{"formula": "reduced-density amorphous InGaZnO4 (ρ = 5.24 g cm⁻³)", "case": "In atom (bonded to 6 O; 3.08 Å from the defect) at interstitial H (charge +1; as a hydroxyl; nearest metals Ga at 2.4 Å, Zn at 2.4 Å, In at 3.1 Å, Ga at 3.3 Å and Ga at 3.3 Å)", "xc": "HSE06 on r²SCAN geometries", "remark": "such values missed their lab check, which had only other elements; a learned potential made the glass", "¹¹⁵In quadrupolar coupling constant C_Q [MHz]": -209}